Calculations on the MgZnO₂ (100) surface [Pmn2₁] (9.8 Å film) with SevenNet-l3i5 (machine-learned potential) yield a surface energy of 1.1 J/m2. With DFT-LDA, we obtain for the PdNiSi₂ (010) surface [P2₁/m] (10.2 Å film) (remark: doubtful: it includes the strain energy of another functional's geometry) a surface energy of 1.9 J/m2.